DFT results

RbAlS2 (Ama2) by HSE06 => calculated smallest valence-to-conduction band gap at the same k-point 4.257 eV